Calculated properties

At the r²SCAN+rVV10 level, a (100) slab of La₂NiSb (Pnma) (outermost layer Sb, subsurface La and, on the other side, outermost layer Ni, subsurface La) shows a mean surface energy of 1.04 J/m² and a mean tensile surface stress averaged over directions of 0.9 N/m.